{"formula": "PbTiO3(001) thin-film capacitor (polar tetragonal P4mm phase) with TiN(001) electrodes at zero bias (short circuit)", "case": "16 cation planes thick, ending in TiO2 below and PbO above, rock-salt TiN strained to fit the film, abrupt single-domain model, polarized toward the top interface, planes counted from the interface that the polarization points away from", "xc": "r2SCAN+rVV10", "remark": "not checked against measurements; the electrode is strained by up to 8.1%", "layer-resolved density of states at EF for cation layer 13 [per eV per cation]": 0.52, "layer-resolved density of states at EF for cation layer 14 [per eV per cation]": 0.029, "layer-resolved density of states at EF for cation layer 15 [per eV per cation]": 0.62, "layer-resolved density of states at EF for cation layer 16 [per eV per cation]": 0.34}
{"formula": "short-circuited CoAl/BaTiO3/CoAl (001) heterostructure with Co-terminated CoAl and with BaTiO3 in the tetragonal P4mm phase", "case": "17 cation planes thick, ending in TiO2, CsCl-type CoAl strained to fit the film, abrupt single-domain model, planes counted from the interface that the polarization points away from", "xc": "r2SCAN+rVV10", "remark": "not checked against measurements", "layer-resolved density of states at EF for cation layer 13 [per eV per cation]": 0.0076, "layer-resolved density of states at EF for cation layer 14 [per eV per cation]": 0.00046, "layer-resolved density of states at EF for cation layer 15 [per eV per cation]": 0.050, "layer-resolved density of states at EF for cation layer 16 [per eV per cation]": 0.0094, "layer-resolved density of states at EF for cation layer 17 [per eV per cation]": 0.27}
{"formula": "tetragonal KNbO3(001) thin film (space group P4mm) with silver (001) top and bottom electrodes shorted together", "case": "17 cation planes thick, ending in NbO2, fcc Ag strained to fit the film, abrupt single-domain model, polarity named as it started, planes counted from the interface that the polarization points away from", "xc": "r2SCAN+rVV10", "remark": "not checked against measurements; the film lost most of its polarization as it relaxed", "layer-resolved density of states at EF for cation layer 13 [per eV per cation]": 0.74, "layer-resolved density of states at EF for cation layer 14 [per eV per cation]": 0.0083, "layer-resolved density of states at EF for cation layer 15 [per eV per cation]": 0.57, "layer-resolved density of states at EF for cation layer 16 [per eV per cation]": 0.0076, "layer-resolved density of states at EF for cation layer 17 [per eV per cation]": 0.57}
{"formula": "tetragonal PbTiO3(001) thin film (space group P4mm) with platinum (001) top and bottom electrodes shorted together", "case": "16 cation planes thick, ending in TiO2 below and PbO above, fcc Pt strained to fit the film, abrupt single-domain model, polarized away from the top interface, planes counted from the interface that the polarization points away from", "xc": "r2SCAN+rVV10", "remark": "not checked against measurements", "layer-resolved density of states at EF for cation layer 13 [per eV per cation]": 0.00044, "layer-resolved density of states at EF for cation layer 14 [per eV per cation]": 0.017, "layer-resolved density of states at EF for cation layer 15 [per eV per cation]": 0.027, "layer-resolved density of states at EF for cation layer 16 [per eV per cation]": 0.13}
{"formula": "BaTiO3(001) thin-film capacitor (polar tetragonal P4mm phase) with TiC(001) electrodes at zero bias (short circuit)", "case": "17 cation planes thick, ending in BaO, rock-salt TiC strained to fit the film, abrupt single-domain model, planes counted from the interface that the polarization points away from", "xc": "r2SCAN+rVV10", "remark": "not checked against measurements; the electrode is strained by up to 8.2%", "layer-resolved density of states at EF for cation layer 13 [per eV per cation]": 8.3e-05, "layer-resolved density of states at EF for cation layer 14 [per eV per cation]": 0.0031, "layer-resolved density of states at EF for cation layer 15 [per eV per cation]": 5.1e-05, "layer-resolved density of states at EF for cation layer 16 [per eV per cation]": 0.00075, "layer-resolved density of states at EF for cation layer 17 [per eV per cation]": 0.0019}
{"formula": "tetragonal BaTiO3(001) thin film (space group P4mm) with platinum (001) top and bottom electrodes shorted together", "case": "17 cation planes thick, ending in BaO, at -2% biaxial strain, fcc Pt strained to fit the film, abrupt single-domain model, planes counted from the interface that the polarization points away from", "xc": "r2SCAN+rVV10", "remark": "not checked against measurements", "layer-resolved density of states at EF for cation layer 13 [per eV per cation]": 1.2e-06, "layer-resolved density of states at EF for cation layer 14 [per eV per cation]": 0.00032, "layer-resolved density of states at EF for cation layer 15 [per eV per cation]": 0.00012, "layer-resolved density of states at EF for cation layer 16 [per eV per cation]": 0.0058, "layer-resolved density of states at EF for cation layer 17 [per eV per cation]": 0.019}
{"formula": "shorted SrRuO3(001)/PbTiO3(001)/SrRuO3(001) MFM stack (tetragonal P4mm ferroelectric, SrO electrode termination)", "case": "17 cation planes thick, ending in TiO2, cubic perovskite SrRuO3 strained to fit the film, abrupt single-domain model, with Hf in place of all the outermost cations at its top interface, polarized toward the top interface, planes counted from the interface that the polarization points away from", "xc": "r2SCAN+rVV10", "remark": "not checked against measurements", "layer-resolved density of states at EF for cation layer 13 [per eV per cation]": 1.5e-05, "layer-resolved density of states at EF for cation layer 14 [per eV per cation]": 1.1e-05, "layer-resolved density of states at EF for cation layer 15 [per eV per cation]": 0.00034, "layer-resolved density of states at EF for cation layer 16 [per eV per cation]": 0.00075, "layer-resolved density of states at EF for cation layer 17 [per eV per cation]": 0.0085}
{"formula": "tetragonal KNbO3(001) thin film (space group P4mm) with gold (001) top and bottom electrodes shorted together", "case": "17 cation planes thick, ending in NbO2, fcc Au strained to fit the film, abrupt single-domain model, planes counted from the interface that the polarization points away from", "xc": "r2SCAN+rVV10", "remark": "not checked against measurements", "layer-resolved density of states at EF for cation layer 13 [per eV per cation]": 0.81, "layer-resolved density of states at EF for cation layer 14 [per eV per cation]": 0.0094, "layer-resolved density of states at EF for cation layer 15 [per eV per cation]": 0.58, "layer-resolved density of states at EF for cation layer 16 [per eV per cation]": 0.0066, "layer-resolved density of states at EF for cation layer 17 [per eV per cation]": 0.23}
{"formula": "short-circuited RuAl/PbTiO3/RuAl (001) heterostructure with Ru-terminated RuAl and with PbTiO3 in the tetragonal P4mm phase", "case": "17 cation planes thick, ending in TiO2, CsCl-type RuAl strained to fit the film, abrupt single-domain model, planes counted from the interface that the polarization points away from", "xc": "r2SCAN+rVV10", "remark": "not checked against measurements; the electrode is strained by up to 8.0%", "layer-resolved density of states at EF for cation layer 13 [per eV per cation]": 0.12, "layer-resolved density of states at EF for cation layer 14 [per eV per cation]": 0.0032, "layer-resolved density of states at EF for cation layer 15 [per eV per cation]": 0.36, "layer-resolved density of states at EF for cation layer 16 [per eV per cation]": 0.021, "layer-resolved density of states at EF for cation layer 17 [per eV per cation]": 0.20}
{"formula": "tetragonal KNbO3(001) thin film (space group P4mm) with aluminum (001) top and bottom electrodes shorted together", "case": "16 cation planes thick, ending in NbO2 below and KO above, fcc Al strained to fit the film, abrupt single-domain model, polarized away from the top interface, planes counted from the interface that the polarization points away from", "xc": "r2SCAN+rVV10", "remark": "not checked against measurements; an electrode reconstructed", "layer-resolved density of states at EF for cation layer 13 [per eV per cation]": 0.0044, "layer-resolved density of states at EF for cation layer 14 [per eV per cation]": 0.32, "layer-resolved density of states at EF for cation layer 15 [per eV per cation]": 0.0090, "layer-resolved density of states at EF for cation layer 16 [per eV per cation]": 0.72}
{"formula": "shorted SrRuO3(001)/BaTiO3(001)/SrRuO3(001) MFM stack (tetragonal P4mm ferroelectric, RuO2 electrode termination)", "case": "21 cation planes thick, ending in BaO, cubic perovskite SrRuO3 strained to fit the film, abrupt single-domain model, planes counted from the interface that the polarization points away from", "xc": "r2SCAN+rVV10", "remark": "not checked against measurements", "layer-resolved density of states at EF for cation layer 13 [per eV per cation]": 9.6e-08, "layer-resolved density of states at EF for cation layer 14 [per eV per cation]": 1.7e-05, "layer-resolved density of states at EF for cation layer 15 [per eV per cation]": 1.4e-06, "layer-resolved density of states at EF for cation layer 16 [per eV per cation]": 0.00024, "layer-resolved density of states at EF for cation layer 17 [per eV per cation]": 2e-05, "layer-resolved density of states at EF for cation layer 18 [per eV per cation]": 0.0032}